magnesium oxide MgO in Fm3̄m, cubic, -2.4% biaxial strain in the (111) plane / PET-OMAD-S (machine-learned potential) / energy relative to the unstrained cell: 14.19 meV/atom / mean in-plane stress, positive in tension: -10.39 GPa
Zn₃S₂Se in I4̄m2, tetragonal, -1% biaxial strain in the (001) plane / PET-OMAD-S (machine-learned potential) / energy relative to the unstrained cell: 1.094 meV/atom / mean in-plane stress, positive in tension: -0.872 GPa
strontium nickel arsenide SrNi₂As₂ in I4/mmm, tetragonal, at 1.5 GPa / MACE-MPA-0 (machine-learned potential) / volume: 18 Å³ per atom
GaAlNAs in I4̄m2, tetragonal / DFT-PBE / formation energy: -0.3 eV per atom
stannite CuZn₂InS₄ / DFT-PBEsol / volume: 20 Å³ per atom
barium zirconium lead oxide BaZrPb₂O₇ in Imma, orthorhombic / SevenNet-l3i5+D3(BJ) (machine-learned potential) / formation energy: -1.9 eV per atom
B₂NP in R3m, rhombohedral, +1% biaxial strain in the (0001) plane / DFT-PBE / volume: 9 Å³ per atom
Cd2Zn2S3Se in P3m1, +3.6% uniaxial strain along [1-100] / DFT-r2SCAN / theoretical band gap: 1.1 eV
cesium zinc tin sulfide Cs₆ZnSnS₆ in Cm, monoclinic, +2.4% biaxial strain in the (100) plane / HSE06@PBE / theoretical band gap: 3.1 eV
beta′-AuZn, -2% biaxial strain in the (001) plane / DFT-PBEsol / lowest optical phonon at the zone centre (negative if imaginary): 140.1 cm⁻¹
Na₃AsS₄ in I4̄3m, cubic, on the lattice of Na3PS4 / DFT-PBEsol / lowest optical phonon at the zone centre (negative if imaginary): 80.71 cm⁻¹ / mean electronic relative permittivity: 4.954 / long-wavelength refractive index (mean over directions): 2.226 / birefringence (extraordinary less ordinary index): 0.000
ordered Sn₁.₅Ge₁.₅N₄ in Imm2, orthorhombic / MACE-MPA-0 (machine-learned potential) / bulk modulus: 189 GPa
L12 Pt3Sn in Pm-3m / WC / density of states within about 0.2 eV of the Fermi level: 0.310 states/eV per atom / mean Fermi velocity: 3.027 10⁵ m/s
tin platinum selenide SnPtSe₄ in P3̄m1, trigonal / DFT (LDA) (remark: doubtful: it relaxed to a cell whose proportions differ from the given one's by over 8%) / formation energy: -0.3 eV per atom
MgSn₂SSe₂ in P3̄m1, trigonal / DFT-PBE / formation energy: -0.7 eV per atom
sodium cerium yttrium selenide Na₂CeYSe₄ in C2/m, monoclinic / DFT-PBEsol / volume: 26 Å³ per atom